Calculated properties

Crystal, System, Method, Remark, Result
the (110) surface of rock salt (Fm-3m) ZnO, "bare, lowest termination found", r2SCAN+rVV10, not checked against measurements, Es 2.02 J/m2
"heavily beryllium-doped SiGe (F-43m, 1.5×10²¹ dopant atoms/cm³ on 6.25% of the silicon sites)", "ordered alloy, periodic dopants in charge state q = 0, undoped lattice parameters from r2SCAN, w/o SOC", DFT-r2SCAN, not checked against measurements, "scattering potential of the dopant for valence band holes (product of cell volume and r.m.s. matrix element, wave vector change 0.80 Å⁻¹, 0.36 eV from the band edge) 110 eV Å³"
amorphous InGaZnO4 with 6.9 OH per nm², "gain peak (mostly the O-H stretch of hydrogen-bonded OH bonded to Ga) in the infrared difference spectrum (after less before, reacting groups only, field normal to the surface, 20 cm-1 line width) of the step O-SnMe3* + H2O → O-SnMe2(OH)* + CH4 (earlier: SnMe4 binds at O-H and loses Me as CH4), 1.2 nm² cell", r2SCAN+rVV10, "such values missed their lab check in r2SCAN+rVV10; one small patch, and a learned potential made the glass; the product may have lower forms", harmonic frequency 3495 cm^-1
cleavage of the Si-N bond in Si(NH₂)₂(OH)-NHSiH₃ (Si3N4 cluster model) by aqueous HF in the presence of acetic acid, "associative mechanism, not the lowest pathway located, 3 additional explicit waters, preformed etchant complex at 1 mol/L", LC-ωPBE-D3(BJ)/SMD//B3LYP-D4, this method missed its lab check; ωB97M-V's Si-N barriers are far below those from measured etch rates, "ΔG‡(25 °C, largest rise from reactants or any earlier minimum) 57.1 kJ mol⁻¹"
H interstitial near the HfO₂/GaAs(110) interface, "0.0 Å into the GaAs from interface 2, the lower (110) face of GaAs against HfO2, bonded to 1 H at charge +1, bonded to 1 Hf at charge -1, Fermi level at the VBM of GaAs, against H2 molecules", DFT-r2SCAN, one site in one model; the defect moves or rebonds away from this site; not checked against measurements, E^f (q = +1) 0.09 eV; E^f (q = 0) 1.06 eV
cleavage of the Si–Si bond in the Si cluster model Si(SiH₃)(OH)₂-SiH₃ by aqueous OH⁻, "etchant at 1 mol/L, no additional explicit waters, associative path", ωB97M-V/C-PCM//B3LYP-D4, this method missed its lab check; with so few waters the barrier may be far off, "ΔG‡(25 °C, largest rise from reactants or any earlier minimum) 47.8 kJ mol⁻¹; log10(k_Eyring/s⁻¹) per bond at 25 °C with 1 mol/L etchant 4.4"
cubic diamond (C), "substitutional Pt atom, charge -2, spin 1, about C3v symmetry, nucleus: C with 4 C at 1.54 to 1.57 Å, 2.91 Å from the atom with the most spin, mean of 6 alike", r2SCAN on HSE06 geometries, the ground state is unsure; in a test radical the isotropic part was over 25% off the all-electron value, carbon-13 contact hyperfine coupling 9.54 MHz; ¹³C anisotropic hyperfine parameter b (A∥ = a + 2b) 0.58 MHz
Ru(10-10) with 1.1 F per nm² on its terrace, "etch step *RuO2 + *F → RuO2F(g) (the Ru is an adatom, and takes F from the terrace), 0.92 nm² cell", r2SCAN+rVV10, its electronic state is in doubt; r2SCAN+rVV10's magnetism here may be an artefact, ZPE(TS) − ZPE(IS) 0.00 eV